DFT results

compound & symmetry & case & theory & remark & work function φ [eV] \\
\hline
SrRuOsO6 & P312 & (11-20) surface, 10.5 Å film & r2SCAN meta-GGA & doubtful & 4.81 \\
NbSn$_{2}$ & I4/mcm, #140 & (101) facet, 10.8 Å thick & DFT-LDA & - & 4.38 \\